{"formula": "WO3", "sg": "P4/nmm", "case": "-3% biaxial strain in the (001) plane, other dimensions held", "measured": "unstrained WO3 (P21/c): electron mass 0.9 m_e (298 K, approximate value)", "xc": "LDA", "remark": "doubtful", "electron band mass [mₑ]": 0.24}
{"formula": "Au4Ga4Se6TeS", "sg": "Amm2", "xc": "GGA-PBE", "electron band mass [mₑ]": 0.50}
{"formula": "Ga₅AlP₆", "sg": "#156", "case": "+4.5% shear strain between [0001] and [1-100]", "xc": "GGA-PBEsol", "electron band mass [mₑ]": 0.39}
{"formula": "CaCO₃", "sg": "#62", "case": "+2.4% biaxial strain in the (001) plane, other dimensions held", "xc": "PBE+D3", "electron band mass [mₑ]": 1.40}
{"formula": "LaSc5Al2O12", "sg": "Cm", "case": "on the lattice of LaY5Al2O12", "xc": "GGA-PBEsol", "remark": "doubtful", "electron band mass [mₑ]": 7.77}
{"formula": "Cs4Au6S5", "sg": "P31m", "xc": "GGA-PBEsol", "electron band mass [mₑ]": 0.67}
{"formula": "Zr2S3Se", "sg": "P3m1", "xc": "rev-vdW-DF2", "electron band mass [mₑ]": 0.74}
{"formula": "GaAlO₃", "sg": "#146", "case": "+3% biaxial strain in the (0001) plane", "xc": "PBE+D3", "electron band mass [mₑ]": 0.30}
{"formula": "TaSbO5", "sg": "P2/m", "case": "+1.2% biaxial strain in the (001) plane", "xc": "GGA-PBEsol", "electron band mass [mₑ]": 0.27}
{"formula": "Sc₂In₃AlN₆", "sg": "#69", "case": "+0.75% shear strain between [010] and [001]", "xc": "r²SCAN", "electron band mass [mₑ]": 0.16}
{"formula": "ordered InSe₀.₇₅S₀.₂₅", "sg": "#8", "xc": "r²SCAN+D3(BJ)", "electron band mass [mₑ]": 0.13}
{"formula": "Ga₄Al₂P₃As₃", "sg": "#156", "case": "-1% uniaxial strain along [11-20]", "xc": "r²SCAN+D3(BJ)", "remark": "doubtful", "electron band mass [mₑ]": 0.29}
{"formula": "ordered Ba₀.₅Sr₀.₅HfO₃", "sg": "#123", "case": "+3.6% shear strain between [110] and [001]", "xc": "SCAN", "electron band mass [mₑ]": 0.48}
{"formula": "GeZrTi₂O₈", "sg": "#119", "case": "on the lattice of HfZrTi2O8", "xc": "GGA-PBE", "electron band mass [mₑ]": 0.85}
{"formula": "Pb₃Zr₂TiO₉", "sg": "#38", "xc": "GGA-PBE", "remark": "doubtful", "electron band mass [mₑ]": 1.39}
{"formula": "ordered Hf₀.₂₅Zr₀.₇₅O₂", "sg": "#121", "case": "+1% uniaxial strain along [001]", "xc": "GGA-PBE", "electron band mass [mₑ]": 0.87}
{"formula": "Ga₂AlN₃", "sg": "#9", "case": "-2% biaxial strain in the (001) plane", "xc": "GGA-PBE", "electron band mass [mₑ]": 0.22}
{"formula": "NaLaHf₂O₆", "sg": "#65", "xc": "r²SCAN", "electron band mass [mₑ]": 0.90}
{"formula": "Ba2TiZrO6", "sg": "P4/mmm", "case": "-1% uniaxial strain along [100]", "xc": "PBEsol+U", "electron band mass [mₑ]": 0.62}
{"formula": "AuAlF₄", "sg": "#65", "xc": "PBE+D3(BJ)", "electron band mass [mₑ]": 0.78}
{"formula": "Au₃PS₃", "sg": "#161", "xc": "AM05", "electron band mass [mₑ]": 0.44}
{"formula": "MgCd₂Zn₃O₆", "sg": "#8", "case": "+1.2% biaxial strain in the (100) plane", "xc": "r²SCAN", "electron band mass [mₑ]": 0.18}
{"formula": "ordered W₀.₂₅Mo₀.₇₅S₂", "sg": "#25", "case": "+2% biaxial strain in the (010) plane, other dimensions held", "xc": "PBE+D3(BJ)", "electron band mass [mₑ]": 0.63}
{"formula": "MgNiO₂", "sg": "#166", "case": "+2.4% biaxial strain in the (0001) plane, other dimensions held", "xc": "GGA-PBEsol", "electron band mass [mₑ]": 1.79}